Calculated properties

With HSE06@PBE, we obtain for the (010) surface of HfZrO4 in Pc (10.5 Å film) a computed electronic band gap of 5.87 eV.

Calculations on monoclinic InAl4P5 in Cm with GGA-PBE yield a computed electronic band gap of 1.16 eV.

Experimentally, bulk CdGeAs2 (chalcopyrite, I-42d) has a band gap of 0.53 eV (298 K). With r2SCAN meta-GGA, we obtain for the (110) surface of chalcopyrite CdGeAs2 in I-42d (8.6 Å film) a computed electronic band gap of 0.81 eV.

With DFT-LDA, we obtain for orthorhombic Al6P5Sb in Pmm2 a computed electronic band gap of 0.42 eV.

Calculations on the (10-10) face of trigonal PdNi in P-3m1 (9.2 Å thin film) with DFT-LDA yield a computed electronic band gap of 0.00 eV.

Calculations on the (010) surface of Ge2STe in Cm (12.1 Å film) with revPBE yield a computed electronic band gap of 1.01 eV.

Calculations on triclinic Cd3Zn2S3TeSe in P1 with GGA-PBE yield a computed electronic band gap of 0.89 eV.

With HSE06@PBE, we obtain for an atomically thin sheet of monoclinic SnPtS4 in C2/m (N = 2 layers) a computed electronic band gap of 1.79 eV.